Calculated properties

Within HSE06 on r2SCAN geometries, an O atom (bonded to 3 Ga; 3.77 Å from the defect) at an O vacancy holding one H (charge -1; as H on metal; the missing O was bonded to 2 In and 1 Ga; nearest metals In at 1.9 Å, In at 1.9 Å, Ga at 1.9 Å, In at 3.3 Å and Ga at 3.5 Å) in amorphous InGaO_x (In/Ga = 1/2) (remark: such values missed their lab check; a learned potential made the glass; metals trap two of the electrons, and in HSE06 such forms are almost never as stable as charge +1) is found to have a C_Q (e²qQ/h) of ¹⁷O of 5.81 MHz.

A platinum-on-aluminum substitution in tetragonal ordered Ga₀.₅Al₀.₅Sb in P4̄m2, #115 (atomically ordered alloy) was studied in DD-RSH-CAM (remark: spin-orbit coupling matters here, and is left out; may be too deep; less sure for a partly filled d or f shell), where its (-1/0) CTL above the VBM equals 0.47 eV and its (-1/0) CTL below the CBM equals 0.69 eV.

gaseous GaMeBr (name: bromo(methyl)gallium) was studied in G0W0@ωB97X-D3(BJ)//ωB97X-D3(BJ) (remark: not checked against measurements), where its negative of the energy of occupied level 13 relative to vacuum, counted from the highest, degenerate levels grouped equals 26.7 eV.

Within r2SCAN ΔSCF on HSE06 geometries, an O atom (bonded to 3 Al at 1.72 to 1.83 Å; 2.3 Å from the defect's centre; 2.6 Å into the amorphous Al2O3 from the interface) at an O vacancy (charge 0; 4.2 Å into the amorphous Al2O3 from the interface) in a stack of amorphous Al₂O₃ with an amorphous HfO₂ overlayer (remark: atoms' shifts narrowly missed their lab check; one small model of the interface) is found to have a ΔBE(O 1s) vs. the interior mean of defect-free amorphous Al₂O₃ of 0.15 eV.

the reaction Ru(hfac)2(CO)2(g) + 3 O2(g) + 10/3 NH3(g) → Ru(s) + 12 CO(g) + 5/3 N2(g) + 12 HF(g) (hfac: hexafluoroacetylacetonate) was studied in rev-vdW-DF2 (remark: this method missed its lab check, putting depositions too far uphill), where its electronic energy change of the reaction, ΔE equals -1.81 eV, its free energy of reaction, ΔGr, at 200 °C and a partial pressure of 1 bar for each gas equals -16.84 eV, its free energy of reaction, ΔGr, at 300 °C and a partial pressure of 1 bar for each gas equals -19.68 eV and its free energy of reaction, ΔGr, at 400 °C and a partial pressure of 1 bar for each gas equals -22.52 eV.

Within LAK ΔSCF on r2SCAN geometries, an O atom (neighbours Ga at 1.87 Å (which has 4 O), Zn at 2.01 Å (4 O), Zn at 2.01 Å (3 O), Zn at 2.02 Å (4 O); 2.73 Å from the defect) at interstitial H (charge -1; as H on metal; nearest metals Zn at 1.6 Å, In at 2.6 Å, Zn at 2.7 Å, Ga at 3.1 Å and Zn at 3.1 Å) in amorphous In-Ga-Zn-O (In:Ga:Zn = 5:1:6) (remark: not checked against measurements; a learned potential made the glass; usually not the lowest form at this charge; includes a lasting rearrangement of the glass; without the cell's charged background, about 0.2 eV higher per unit of positive charge) is found to have an O 1s chemical shift in binding energy, referenced to the average of all O sites in the defect-free film of 0.65 eV.

Within LAK on r2SCAN geometries, an O atom (bonded to 2 In and 2 Zn; 2.42 Å from the defect) at interstitial H (charge -1; as H on metal; nearest metals Zn at 1.7 Å, Zn at 1.8 Å, In at 2.9 Å, Zn at 3.0 Å and Zn at 3.2 Å) in amorphous InZnO_x (In/Zn = 1/2) (remark: such values missed their lab check; a learned potential made the glass; usually not the lowest form at this charge) is found to have a C_Q (e²qQ/h) of ¹⁷O of 1.42 MHz.

the transition state for the gas-phase ligand-exchange reaction SiH₃I + BH₃ → SiH₄ + BH₂I (along the singlet reaction coordinate) was studied in ωB97X-D3(BJ), where its absolute value of the imaginary frequency equals 317 cm⁻¹, its d(Si–B) of the additional bond between the reactants equals 2.39 Å, its Mayer bond order of the additional Si–B bond between the two reactants equals 0.28 and its Hirshfeld charge of the first reactant fragment equals 0.17 e.

An O atom (bonded to 3 In and 1 Ga at 2.07 to 2.35 Å) in amorphous In-Ga-Zn-O (In:Ga:Zn = 3:2:1) (non-defective cell, melt-quench realization 8) was studied in LAK on r2SCAN geometries (remark: such values missed their lab check; a learned potential made the glass), where its C_Q (e²qQ/h) of ¹⁷O equals -1.65 MHz.

Within HSE06 on r2SCAN geometries, an O atom (bonded to 2 In and 1 Ga; 2.59 Å from the defect) at an O vacancy holding one H (charge +1; as H on metal; the missing O was bonded to 3 In and 1 Ga; nearest metals In at 2.0 Å, In at 2.4 Å, Ga at 2.5 Å, In at 2.6 Å and In at 2.8 Å) in amorphous In-Ga oxide (In:Ga = 3:1) (remark: such values missed their lab check; a learned potential made the glass; includes a lasting rearrangement of the glass) is found to have a C_Q (e²qQ/h) of ¹⁷O of 5.39 MHz.

Within r2SCAN+rVV10, one He atom in amorphous-phase Hf₂Si₂O₅N₂ (guest in the most stable position of one cell, its centre 2.69 Å from the nearest atom of the empty glass, nearest guest–host pair He–O at 2.70 Å) (remark: not checked against measurements; a learned potential made the glass) is found to have an insertion energy (from the gas phase, negative when bound) of -0.01 eV and a zero-point energy correction to the solution energy of 0.03 eV.

Within r2SCAN+rVV10, acetylacetone (enol) adsorbed on a free monolayer of MoSe2 (molecular adsorption, coverage 0.66 nm⁻²) is found to have a net charge of the adsorbed species by Bader partitioning of -0.02 e and an adsorption-induced change in vacuum level, ΔE_vac of -0.17 eV.

Randomly placed Ga atoms on W sites in W in Im-3m (3.0 per 100 lattice sites, atoms at rest, averaged over directions) was studied in r2SCAN + Kubo-Greenwood on PBEsol geometries (remark: spin-orbit coupling, which is left out, would probably raise it), where its residual electrical resistivity equals 27.9 μΩ cm and its specific residual resistivity of the defects ρ0/c equals 9.3 μΩ cm per % of sites.

Within harmonic transition-state theory on RPBE//rev-vdW-DF2, the reaction Ir(C2H4)2(Cp)* → Ir(cyclo[CCHCHCHCH])(C2H4)2* + H* on Ir(211) precovered with 1.6 (Cp) per nm² (simulation cell of 1.82 nm² in the surface plane) (remark: an adsorbate's ring lies on the surface, and has nearly left its metal; may be too fast, as any rise to the separated fragments isn't counted; the reactant is unbound in this method, so this means little) is found to have a log10(kf/s⁻¹) at 200 °C of 9.3, a log10(kf/s⁻¹) at 300 °C of 10.0 and a log10(kf/s⁻¹) at 400 °C of 10.5.

Pca2₁ ZrO₂ with 6.25% Ga on cation sites, compensated by vacancies on 1.56% of O sites (epitaxially strained to the (001) plane of the polar phase at -2% biaxial strain, in its own lowest-energy orientation, single Zr₃₀Ga₂O₆₃ SQS) was studied in HSE06 on r2SCAN+rVV10 geometries (remark: not checked against measurements), where its calculated energy gap (counting any defect levels) equals 5.1 eV.

Within hybrid DFT (HSE06), near-interfacial nitrogen vacancy in the HfO₂/GaN(0001) system (d = 6.2 Å from interface 2 into GaN, (0001̄) N-face of GaN abutting HfO₂, NN: 4 Ga) (remark: one site in one model; this method missed its lab check) is found to have an effective correlation energy U for defect charge q = +2 of -0.15 eV, an effective correlation energy U for defect charge q = +1 of 2.58 eV and an effective correlation energy U for defect charge q = 0 of 0.01 eV.

HF₂⁻-mediated Si–Si scission of Si(OH)₃-Si(SiH₃)(GeH₃)₂ (a cluster representing SiGe) in aqueous medium (3 additional explicit H₂O, etchant at 1 mol L⁻¹, associative reaction path) was studied in LC-ωPBE-D3(BJ)/SMD//B3LYP-D4 (remark: this method missed its lab check; the change with temperature is unreliable), where its lg(k/s⁻¹) per bond from Eyring theory at 80 °C and c(etchant) = 1 mol/L equals 2.4.

Within DD-PBE0 on HSE06 geometries, the iron-beryllium pair (Fe_{Ga}–Be_{Ga}) in alpha-GaN (spin-3 center in the 0 charge state, symmetry close to C1) (remark: a state with opposed spins is lower; not HSE06's ground state) is found to have a net spin magnetization summed over all Be sites of 0.02 electrons, a net spin magnetization summed over all Fe sites of 4.08 electrons, a net spin magnetization summed over all Ga sites of 0.10 electrons and a net spin magnetization summed over all N sites of 1.80 electrons.

Within r2SCAN molecular dynamics, a struck Ga lattice atom in ordered In₀.₅Ga₀.₅As (CuAu-ordered zinc-blende lattice, recoiling atom coordinated by 4 As, 144-atom supercell at 0 K, launched along [0.33 -1 -0.5] (25° from the nearest bonded neighbour), 1.0 Å impact parameter on the As atom 2.3 Å ahead, one trajectory, recoil energy 11.9 eV) is found to have a number of surviving As vacancies of 0.00, a number of surviving Ga vacancies of 0.00, a number of surviving In vacancies of 0.00, a residual misplaced atom count (interstitial, shifted or anti-site) of 2, a like-atom replacement count of 0.00 and a final PKA displacement of 1.9 Å.

The bromine interstitial in cubic Ni in Fm3̄m, #225 (ferromagnetic, energetically preferred site, dissolution of Br from HBr with H₂ liberated) was studied in r2SCAN on rescaled RPBE geometries (remark: not checked against measurements; the small cell strains the interstitial, raising its energy; this functional tends to overestimate metals' moments), where its solution energy without ZPE correction equals 7.41 eV and its E_sol incl. RPBE ZPE equals 7.43 eV.

a short-circuited W(110)/Hf₀.₅Zr₀.₅O₂(001)/W(110) capacitor with a polar Pca2_1 film (8 cation planes thick, ordered alloy, bcc W strained to fit the film, abrupt single-domain model, polarization counted from cubic fluorite, with Ti in place of the metal of the electrode's first plane at its top interface, polarized away from the top interface, planes counted from the interface that the polarization points away from) was studied in r2SCAN+rVV10 (remark: not checked against measurements), where its cation ⟨q_Bader⟩ in cation layer 1 equals 2.28 e, its cation ⟨q_Bader⟩ in cation layer 2 equals 2.66 e, its cation ⟨q_Bader⟩ in cation layer 3 equals 2.67 e, its cation ⟨q_Bader⟩ in cation layer 4 equals 2.67 e, its cation ⟨q_Bader⟩ in cation layer 5 equals 2.67 e and its cation ⟨q_Bader⟩ in cation layer 6 equals 2.67 e.

the reaction SiH3N(CH3)2* → N(CH3)2* + SiH3* on Ru/Si-terminated CsCl-type RuSi(110) precovered with 4.1 N(CH3)2 per nm² (simulation cell of 0.97 nm² in the surface plane) was studied in harmonic transition-state theory on rev-vdW-DF2 (remark: this method missed its lab check on clean surfaces' barriers; the saddle has no imaginary mode on a rigid slab; the surface itself rearranges; the layer rearranges into a higher form than its reference, and a lower one may exist; may be too fast, as any rise to the separated fragments isn't counted; further bonds break past the saddle), where its log₁₀ of the reaction probability per gas-surface collision at 300 °C, without blocking by the layer equals -14.4.

Within hybrid DFT (HSE06), the magnesium-beryllium pair (Mg_{Ga}–Be_{Ga}) in monoclinic Ga₂O₃ (charge -1, spin 1/2, on the Ga site with 4 O at a mean 1.84 Å and the Ga site with 6 O at a mean 2.00 Å, about C1 symmetry, nucleus: Be with 4 O at 1.63 to 1.73 Å, part of the defect, 1.73 Å from the atom with the most spin) is found to have a smallest-magnitude principal ⁹Be hyperfine value of 0.93 MHz, an intermediate-magnitude principal ⁹Be hyperfine value of 4.51 MHz and a principal hyperfine value of Be-9, largest in magnitude of 5.06 MHz.

Within PBEsol ΔSCF on r2SCAN+rVV10 geometries, a surface O atom (bonded to O and 4 La; 2.3 Å below the adsorbate-free surface's top heavy atom) beside reacted XeF2 (split into Xe (on La) and 2 × F (on La)) on bare hexagonal La2O3(0001) (coverage 0.83 per nm²) (remark: its lab check passed, but had no case like this; the substrate's O line converged slowly; other products may be lower; a little less sure, as it converged slowly) is found to have a ΔEB(O 1s) relative to the substrate line of 2.88 eV.

Within DFT (r2SCAN), the tantalum-barium pair (Ta_{Hf}–Ba_{Hf}) in monoclinic HfO₂ in P2₁/c, #14 (spin state with total moment 1 μB for defect charge -2 and 2 μB for defect charge -3) (remark: the spin is unsure; the pair isn't bound at some charges; one charge would lose its carrier to a band; such energies were too low in their lab check) is found to have a vertical absorption energy for exciting an electron from the defect at charge -3 to the conduction band of 0.53 eV.

A Ga atom (bonded to 4 O at 1.85 to 1.90 Å) in amorphous In-Ga-Zn oxide (In:Ga:Zn = 1:4:1) (defect-free, quenched sample 5) was studied in LAK on r2SCAN geometries (remark: such values missed their lab check; a learned potential made the glass; the sign means little, as η is near 1), where its gallium-71 quadrupolar coupling C_Q equals 13.1 MHz.

Within rev-vdW-DF2, the band of the Al-O stretch of OH bonded to Al and In (mixed with the symmetric Al-C stretch of CH3 bonded to Al; 2 modes per cell) at the reacting site after the step O-H* + AlMe3 → O-AlMe2* + CH4 on amorphous InGaZnO4 with 6.9 OH per nm² (1.2 nm² cell) (remark: such values missed their lab check in r2SCAN+rVV10; one small patch, and a learned potential made the glass; the product may have lower forms) is found to have an intensity-weighted harmonic frequency ΣI_iω_i/ΣI_i of 499 cm⁻¹.

An O atom (bonded to 1 In, 2 Ga and 1 Zn; 3.54 Å from the defect) at interstitial H (charge +1; as a hydroxyl; nearest metals Ga at 2.4 Å, Ga at 2.5 Å, Ga at 2.5 Å, Zn at 2.6 Å and In at 3.1 Å) in amorphous In-Ga-Zn-O (In:Ga:Zn = 1:3:2) was studied in DFT (r2SCAN) (remark: such values missed their lab check; a learned potential made the glass), where its C_Q (e²qQ/h) of ¹⁷O equals 1.67 MHz and its electric-field-gradient (EFG) asymmetry η equals 0.81.

An ordered monolayer of the phosphonic acid C12H27O3P (R-PO(OH)2 → RPO3H* + ½ H2, R = dodecyl) on bare (110) surface of RuAl (packing density 3.99 molecules/nm², 1 per supercell) was studied in rev-vdW-DF2 (remark: this kind of calculation missed its lab check; r2SCAN+rVV10's magnetism here may be an artefact), where its SAM thickness (uncoated surface's top atom to molecules' top atom, H atoms excluded) equals 14.4 Å.

hexagonal ZnO (P63mc) in which I substitutes for 1.39% of the O (dopant concentration 5.9×10²⁰ cm⁻³) (host at its undoped r2SCAN lattice constants, with an ordered array of neutral impurities) was studied in DFT (r2SCAN) (remark: the same calculation in HSE06 missed its lab check), where its spin-orbit correction to the optical effective mass m*_opt in a rigid-band model of the pristine host at equal electron density equals 0.0 %.

The oxygen-boron pair (Oᵢ–B_{Ge}) in zinc-blende Si₀.₅Ge₀.₅ (an ordered alloy, charge -1, Cs symmetry, local vibrational mode: the 7th highest of 11, mostly of atoms other than the defect's O and B) was studied in DFT (r2SCAN), where its harmonic frequency ω equals 421 cm⁻¹.

Within DFT (r2SCAN), an extra Ta atom in amorphous Ni50Ta50 (relaxed from the largest voids, mean over sites) (remark: this method missed its lab check; a learned potential made the glass; some hops don't start from their lowest state; single hops understate the barrier to diffusion) is found to have a lowest single-hop migration barrier of 1.19 eV.